crystal	space group	case	method	remark	result
BaB2GeO6	R-3	+1.5% uniaxial strain along [0001]	DFT-PBEsol	-	energy relative to the unstrained cell 0.665 meV/atom; uniaxial stress, positive in tension 1.233 GPa
Ru$_3$P$_2$	P-3m1	-	hybrid DFT (HSE06)	-	density of states within about 0.2 eV of the Fermi level 0.326 states/eV per atom; shear modulus (Hill average) 110.8 GPa; Young's modulus (Hill average) 290.9 GPa; elastic constant C11 417.9 GPa; elastic constant C12 242.0 GPa; elastic constant C13 175.4 GPa
Cr3PtN	Pm-3m	-	PBEsol+DMFT	not the ground state	largest lasting moment of a d shell in the paramagnet 0.914 μB; largest instantaneous moment of a d shell 2.245 μB; mass enhancement of the quasiparticles 1.953
La$_2$Mn$_2$O$_3$S$_2$	I4/mmm	-	PBEsol+SOC	-	computed band gap 0.42 eV
HfSn$_2$Te$_6$	R-3	at 2 GPa	rVV10	without LO-TO splitting	highest zone-center phonon 162 cm⁻¹
YSc$_2$InN$_4$	Cmmm	+1% biaxial strain in the (001) plane, other dimensions held	revTPSS	-	energy relative to the unstrained cell 3.029 meV/atom; mean in-plane stress, positive in tension 4.279 GPa
WNi$_4$	I4/m	+2.4% uniaxial strain along [110]	PET-OMAD-S (machine-learned potential)	-	energy relative to the unstrained cell 4.304 meV/atom; uniaxial stress, positive in tension 5.061 GPa
Cs$_2$RbKCl$_3$F	Pm	-	PBEsol+D3(BJ)	-	volume 32.0 Å³ per atom
InSiTe$_3$	P-31m	-2.4% uniaxial strain along [1-100], other dimensions held	HSE06+D3	-	computed smallest direct gap 1.264 eV; energy relative to the unstrained cell 4.689 meV/atom; uniaxial stress, positive in tension -2.061 GPa
RbSrSbCl$_6$	P312	-	DFT (r2SCAN)	-	electron effective mass 1.25 electron masses
Cu$_2$ZnSiS$_2$Se$_2$	Fmm2	-	DFT (r2SCAN)	-	lowest optical phonon at the zone centre (negative if imaginary) 72.17 cm⁻¹
Pb$_4$ZnTeSe$_4$	I4/m	-	PET-OMAD-S (machine-learned potential)	without LO-TO splitting	highest zone-center phonon 136 cm⁻¹
epsilon1-tricopper germanide	-	-	DFT (r2SCAN)	-	volume 12.4 Å³ per atom
SeO2	P212121	-	DFT (r2SCAN)	doubtful: two programs disagree under PBEsol	lattice constant b 5.196 Å
NaHgSbSe$_4$	I-4	-	MACE-MPA-0 (machine-learned potential)	doubtful: it relaxed to a cell whose proportions differ from the given one's by over 8%	formation energy -0.34 eV per atom
AgAuSn8	C222	-	optB88-vdW	-	density of states within about 0.4 eV of the Fermi level 0.464 states/eV per atom
In3GaP4	R3m	-	LAK	doubtful: it includes the strain energy of another functional's geometry	formation energy -0.46 eV per atom
Pt$_4$S$_3$O	I-42m	-	DFT (r2SCAN)	-	hole mass (harmonic mean over directions) 0.389 m_e; shear modulus (Hill average) 37.01 GPa; Young's modulus (Hill average) 102.8 GPa; highest zone-centre vibration of the computed cell 510.8 cm⁻¹; energy of mixing from PtS and PtO in the P42/mmc structure 16.55 meV/atom; Poisson's ratio (Hill average) 0.388
PdCoO$_2$ delafossite	-	+3.6% shear strain between [11-20] and [1-100]	AM05	-	density of states within about 0.2 eV of the Fermi level 0.207 states/eV per atom; mean Fermi velocity 4.152 10⁵ m/s; energy relative to the unstrained cell 3.658 meV/atom; shear stress 3.315 GPa
Au$_2$Pd$_3$In	P-6m2	-	SevenNet-l3i5 (machine-learned potential)	-	shear modulus (Hill average) 18.79 GPa; Young's modulus (Hill average) 53.61 GPa; elastic constant C11 153.1 GPa; elastic constant C12 122.3 GPa; elastic constant C13 96.53 GPa; elastic constant C33 159.7 GPa
Rb$_2$H$_2$S	C2/c	-	DFT (r2SCAN)	-	electron effective mass 0.62 electron masses
Ru$_2$RhAl$_3$	P4/mmm	-	DFT (r2SCAN)	-	computed band gap 0.00 eV
Y$_3$ZnAl$_3$Si$_2$	P-62m	-	hybrid DFT (HSE06)	-	volume 19.6 Å³ per atom
BaPdZn2	R-3m	-	DFT (r2SCAN)	-	density 6.447 g/cm³; mean distance to the nearest neighbour 2.767 Å; lattice constant a 4.420 Å; lattice constant c 17.11 Å; mean distance from the Pd site to its 6 nearest neighbours 2.590 Å
Ba$_4$Hf$_3$O$_{10}$	I4/mmm	at 2 GPa	DFT (r2SCAN)	-	static dielectric constant 29.7
NbCuZn	P-6m2	-	DFT (r2SCAN)	-	resistivity times mean free path, ρλ (in the basal plane) 20.41 10⁻¹⁶ Ω m²; resistivity times mean free path, ρλ (along c) 5.424 10⁻¹⁶ Ω m²
Co$_2$Zn$_2$Ge	P-3m1	-0.8% uniaxial strain along [11-20]	DFT-PBEsol	-	density of states within about 0.2 eV of the Fermi level 0.616 states/eV per atom; energy relative to the unstrained cell 0.468 meV/atom; uniaxial stress, positive in tension -1.368 GPa
titanium orthosilicate	I4$_1$/a	-	r2SCAN+D3(BJ)	-	computed band gap 2.91 eV
Fe$_2$NiPd	Cmmm	on the lattice of Fe2PtPd	hybrid DFT (HSE06)	-	magnetic moment 2.02 μB per atom
Ir$_4$Cu$_3$	R3	at 20 GPa	DFT (r2SCAN)	without LO-TO splitting	highest zone-center phonon 254 cm⁻¹
CsKBr$_2$	R-3m	at 2 GPa	DFT-PBEsol	without LO-TO splitting	highest zone-center phonon 140 cm⁻¹
LaHfP$_2$	R-3m	-	hybrid DFT (HSE06)	-	formation energy -1.59 eV per atom